DFT results

Compound  Space group  Case  Functional  Seebeck coefficient at 600 K (doping 1e+18 per cm³) [μV/K]  Seebeck coefficient at 600 K (doping 1e+19 per cm³) [μV/K]  Seebeck coefficient at 600 K (doping 1e+20 per cm³) [μV/K]  Seebeck coefficient at 600 K (doping 1e+21 per cm³) [μV/K]
Ba3W2O9  R-3m, #166  free holes  HSE06 + SOC  836  638  440  242